compound  space group  method  result  experimental value
Al  -  OFR2  lattice constant a 3.991 Å  a = 4.05 Å (298 K, 99.996% purity)
InBiBa₂Se₅  Cmc2₁  r²SCANh  formation energy -1.48 eV/atom  -